Q: What does r2SCAN give for ScCoNi$_2$C (space group P4/mmm, No. 123)?
A: The formation energy per atom is -0.2 eV atom⁻¹.